Calculated properties

DFT-PBEsol gives BaSrHf2O6 in P4/mmm (remark: doubtful) a harmonic average of the effective mass of holes over crystal directions of 1.214 m_0.
DFT-PBE predicts that monoclinic ZnSnO3 (zinc tin trioxide) in C2/m (at p = 1.5 GPa) (remark: doubtful: the differences between the cells may be largely numerical noise or rounding) has a harmonic average of the effective mass of holes over crystal directions of 3.040 m_0.
DFT-PBE gives tetragonal PbLa2S4 in I-42d (+3% strain applied along the [110] axis) a harmonic average of the effective mass of holes over crystal directions of 0.753 m_0, an E_strain of 2.361 meV per atom and a uniaxial normal stress (compression negative) of 0.888 GPa.
DFT-PBE predicts that monoclinic GaCuSSe in Cc ((100) in-plane biaxial strain of +2.4%) (remark: doubtful: the gap is so narrow that the bands may be inverted) has a harmonic average of the effective mass of holes over crystal directions of 0.414 m_0.
WC predicts that BeCd2HgSe4 in Pmm2 has a harmonic average of the effective mass of holes over crystal directions of 0.150 m_0.
DFT-PBEsol predicts that monoclinic TiSiO4 (titanium orthosilicate) in P21 (keeping the SiGeO4 lattice) (remark: doubtful) has a harmonic average of the effective mass of holes over crystal directions of 2.832 m_0.
TASK predicts that Al2NP in P-6m2 (remark: doubtful) has a harmonic average of the effective mass of holes over crystal directions of 1.387 m_0.
GFN1-xTB (tight binding) gives a two-dimensional crystal of ordered W0.5Mo0.5S2 (uniaxially strained in-plane by +2%, normal to a shortest lattice vector, remaining dimensions unchanged) a harmonic average of the effective mass of holes over crystal directions of 1.064 m_0, an E_strain of 3.572 meV per atom and a uniaxial stress as force per unit width (positive for tension) of 1.844 N/m.
GLLB-SC gives tetragonal AlIn2P3 in I-4m2 a harmonic average of the effective mass of holes over crystal directions of 0.254 m_0.
PBE+D3(BJ) predicts that rhombohedral Sb3AsSe3 in R3m (uniaxial strain ∥ [1-100]: +2.4%, transverse dimensions constant) (remark: doubtful) has a harmonic average of the effective mass of holes over crystal directions of 0.820 m_0.
DFT-PBE predicts that tetragonal AlNaTe2 in I4/mcm (+4.5% strain applied along the [100] axis) has a harmonic average of the effective mass of holes over crystal directions of 0.757 m_0, an E_strain of -0.173 meV per atom and a uniaxial normal stress (compression negative) of 0.018 GPa.
optB88-vdW gives monoclinic ordered SnS0.5Se1.5 in P2/m ((001) in-plane biaxial strain of +1.2%) a harmonic average of the effective mass of holes over crystal directions of 0.521 m_0.
PBE+D4 predicts that monoclinic ordered LiGa0.5Al0.5O2 in Pc (remark: doubtful) has a harmonic average of the effective mass of holes over crystal directions of 1.518 m_0.
rev-vdW-DF2 gives orthorhombic Al2B2N3P in Pmm2 (at p = 2 GPa) a harmonic average of the effective mass of holes over crystal directions of 0.850 m_0.
DFT-PBE gives LiScF4 in R-3m (remark: doubtful) a harmonic average of the effective mass of holes over crystal directions of 2.529 m_0.
r²SCAN+D3(BJ) gives monoclinic CuTe2I in P21/c (remark: doubtful) a harmonic average of the effective mass of holes over crystal directions of 0.822 m_0.